HfZr3Au6In6 (Fmm2), neutral Zr interstitial, 32-atom cell / DFT (PBE) / max. displacement of host atoms: 0.690 Å
CsRb3As4O8 (Pm) / MACE-MPA-0+D3(BJ) (machine-learned potential) / B0: 22 GPa
GeSi5N8 (Pm), selenium dopant on a nitrogen site (site 7 of 8), 1 out of 16 / vdW-DF (remark: doubtful: it includes the strain energy of another functional's geometry) / substitution energy: 5.93 eV
AlOCl (Pmmn), free-standing 2D crystal, 3-layer-thick film / PBE+D3(BJ) / calculated direct gap Eg,dir: 6.027 eV
HfSTe (P3m1), arsenic dopant on a sulfur site, 1 out of 9 / PET-OMAD-S (machine-learned potential) (remark: doubtful: it includes the strain energy of another functional's geometry) / substitution energy: 1.81 eV
(11-20)-oriented BeMgO2 surface (P3m1), thickness t = 6.1 Å / DFT-LDA / IP: 5.96 eV
CaPbMg4S6O24 (P-3) / DFT-LDA / directionally averaged hole effective mass (harmonic mean): 4.517 m_0
alpha-KHF2 (I4/mcm), calcium dopant on a potassium site, 1 out of 8 / DFT (PBEsol) / substitution energy: 0.97 eV
(11-20)-oriented Hg4ZnSeTe4 surface (R3m), thickness t = 4.5 Å / DFT-LDA / CBM depth below vacuum: 3.74 eV
Ag2AlGaSe4 (I-4), neutral selenium vacancy, pure-element reservoirs, 40-atom supercell / DFT (PBE) / defect formation enthalpy ΔHf: 2.65 eV
Ni8SnGeSi6 (Amm2) / DFT-LDA (remark: doubtful: it includes the strain energy of another functional's geometry) / E_form: -0.40 eV/atom
VSnS2Se2 (Pm) / PBE+D3(BJ) / net magnetic moment μ: 0.12 μB per atom
(11-20)-oriented BeCdZnSe3 surface (P3m1), thickness t = 7.9 Å / DFT (PBEsol) / CBM depth below vacuum: 3.84 eV
Tl2SiF6 (Fm-3m) / DFT (PBEsol) / cell parameter a: 8.398 Å; vs lab value: a = 8.6 Å (J1_1 (K2PtCl6 type), diffraction)
HfSSe (P2/m) / PET-OMAD-S+D3(BJ) (machine-learned potential) / volume: 21.5 Å3/atom
SnSiO4 (P2), neutral oxygen vacancy (site 4 of 6), 36-atom supercell / PBEsol0 / calculated widest DOS gap near the Fermi level EF: 4.472 eV / calculated energy gap between occupied and unoccupied states: 4.472 eV
HfTa2WO8 (P-1) / LAK (remark: doubtful: it includes the strain energy of another functional's geometry) / E_form: -2.83 eV/atom
CoNiAl2 (Fm-3m) / optB86b-vdW / DOS within ~0.4 eV of EF: 0.595 states/eV per atom / electron spin polarization in an energy window around EF: -8.03 % / largest atomic spin magnetic moment: 0.454 μB
NbSbO5 (Cmc21) / HSE06@PBE / calculated band gap Eg: 4.23 eV
ZrN, (10-10) surface slab, ≈8-Å-thick layer / r2SCAN meta-GGA / DOS within ~0.2 eV of EF: 0.354 states/eV per atom
chi-WCo3, neutral boron at an interstitial site, 24-atom supercell / DFT (PBEsol) / DOS within ~0.4 eV of EF: 0.810 states/eV per atom / electron spin polarization in an energy window around EF: -2.93 % / total spin magnetic moment of the cell: 2.139 μB / largest atomic spin magnetic moment: 0.184 μB
(010)-oriented BaPCl surface (Cc), thickness t = 4.7 Å / DFT (PBE) / IP: 3.70 eV
Si3Ge5 (P-43m), arsenic dopant on a silicon site, 1 out of 12 / DFT (PBE) / cell parameter a: 5.673 Å / ⟨dNN⟩ (dopant site, 4-fold coordination): 2.541 Å / change in average atomic volume: 1.298 %
(110)-oriented ZrWTe8 surface (P422), thickness t = 13.7 Å / DFT (PBEsol) / workfunction: 4.05 eV
Rb3KH2F2 (I4/mmm), neutral H vacancy, 32-atom cell, from the pure elements / revPBE+D3(BJ) (remark: doubtful: it includes the strain energy of another functional's geometry) / defect formation enthalpy ΔHf: 1.56 eV
BiSbTe3 (P2/m) / HSE06@PBE / calculated direct gap Eg,dir: 0.458 eV
Cs2Se (Pnma) / r2SCAN meta-GGA / cell parameter a: 8.920 Å / b-axis lattice constant: 5.559 Å / c lattice constant: 10.88 Å / theoretical density: 4.246 g/cm3 / nearest-neighbor distance averaged over all atoms: 3.578 Å / minimum nearest-neighbour distance: 3.535 Å; vs lab value: Cs2Se (phase not stated): density = 4.39 g/cm³ (pycnometric)
Ta2BP (R-3m), (11-20) surface, 10.0 Å film / DFT (PBEsol) / specific surface energy: 2.72 J/m2
MgAl3 (Cmmm), neutral magnesium vacancy, 32-atom supercell, Al-rich conditions / PET-MAD-S 1.6 (machine-learned potential) / defect formation enthalpy ΔHf: 0.69 eV
GeBiSbSe4, free-standing 2D crystal / DFT (PBE) (remark: doubtful) / IP: 5.56 eV
(100)-oriented LaCuOSe surface (P4/nmm), thickness t = 6.1 Å / MACE-MPA-0 (machine-learned potential) / specific surface energy: 0.80 J/m2
(100)-oriented BaZnAsF surface (P4/nmm), thickness t = 4.2 Å / PBE+D3(BJ) / CBM depth below vacuum: 2.88 eV